Calculated properties

PET-MAD-S 1.6 (machine-learned potential) predicts that Au2SSe3SnSr (No. 1) (remark: doubtful: the cell and its end members may not have kept one structure) has a formation energy referenced to the I222 phases of SrAu2SnSe4 and SrAu2SnS4 of 0.086 meV atom⁻¹.